When a Si atom (bonded to 4 F, and to O of the surface) of intact adsorbed SiF4 on OH-terminated amorphous Al2O3 (7.2 OH nm⁻²) (coverage 0.90 per nm²) is calculated with r2SCAN ΔSCF on r2SCAN+rVV10 geometries (remark: not checked against measurements; one small patch, and a learned potential made the glass; the surface is metastable, as it has a lower form; a bond of the surface opens), the core-level Si 2p3/2 binding-energy shift (relative to Si bonded to 4 F in gaseous SiF4) is -2.31 eV, the initial-state part of the Si 2p3/2 shift (relative to Si bonded to 4 F in gaseous SiF4) is -0.80 eV and the final-state (screening) part of the Si 2p3/2 shift (relative to Si bonded to 4 F in gaseous SiF4) is -1.51 eV.